Computed values

According to r2SCAN, Co₂AsP (#11) has a states at the Fermi level of 0.31 per eV per atom.

According to r2SCAN, CaCuAl (Pbcm) has a states at the Fermi level of 0.48 per eV per atom.

According to r2SCAN, MnCoP₂ (#31) has a states at the Fermi level of 0.62 per eV per atom.

According to r2SCAN, Y2SiP (Cmcm) has a states at the Fermi level of 0.29 per eV per atom.

At the r2SCAN level, Zr4C2SbP (P-6m2) shows a states at the Fermi level of 0.54 per eV per atom.

At the r2SCAN level, VFe₃Si₂ (#164) shows a states at the Fermi level of 0.25 per eV per atom.

At the r2SCAN level, Ag₆GaAl (#123) shows a states at the Fermi level of 0.29 per eV per atom.

At the r2SCAN level, Zr₂CuC (#63) shows a states at the Fermi level of 0.60 per eV per atom.

According to r2SCAN+rVV10, Y₆Ge₂PTe₃ (#12) has a states at the Fermi level of 0.20 per eV per atom.

At the r2SCAN level, Ta₄NiPt (#124) shows a states at the Fermi level of 0.72 per eV per atom.

According to r2SCAN+rVV10, Rb₅PdAuO₂ (#123) has a states at the Fermi level of 0.43 per eV per atom.

At the r2SCAN level, Nb3FeB7 (Cmcm) shows a states at the Fermi level of 0.24 per eV per atom.

At the r2SCAN level, Co3RhAl4 (P4/mmm) shows a states at the Fermi level of 0.22 per eV per atom.

At the r2SCAN level, Ti3CrMn4 (P4/mmm) shows a states at the Fermi level of 0.76 per eV per atom.

According to r2SCAN, Ca₃Ir₄In₇ (#12) has a states at the Fermi level of 0.45 per eV per atom.

According to r2SCAN, TiV12Mo6 (P-1) has a states at the Fermi level of 1.05 per eV per atom.

At the r2SCAN level, YAu₂Al (#166) shows a states at the Fermi level of 0.44 per eV per atom.

According to r2SCAN, Mn2Ir (Pnma) has a states at the Fermi level of 0.45 per eV per atom.

At the r2SCAN level, SrRh6SiP3 (P-6m2) shows a states at the Fermi level of 0.44 per eV per atom.

At the r2SCAN level, TaFeRuZn (F-43m) shows a states at the Fermi level of 0.33 per eV per atom.

According to r2SCAN, TaWGe (P-62m) has a states at the Fermi level of 0.28 per eV per atom.

At the r2SCAN level, Cu₅Zn (#12) shows a states at the Fermi level of 0.28 per eV per atom.

According to r2SCAN, Sc₅AgGa₂ (#140) has a states at the Fermi level of 0.90 per eV per atom.

At the r2SCAN+rVV10 level, Ba₄RhAuZn₂ (#187) shows a states at the Fermi level of 0.56 per eV per atom.